Computed values

Task: estimate the r²SCAN ΔSCF result for a N substitutional on As paired with a Ga-site vacancy in gallium(III) arsenide (charge -3, atom: As with 3 Ga at 2.41 to 2.42 Å, 2.2 Å from the defect) (remark: such values missed their lab check; one k-point can split like atoms by about 0.3 eV).
Answer: core-level As 3d binding-energy shift (relative to the perfect crystal) -1.34 eV, initial-state part of the As 3d shift (relative to the perfect crystal) -1.33 eV and final-state (screening) part of the As 3d shift (relative to the perfect crystal) -0.01 eV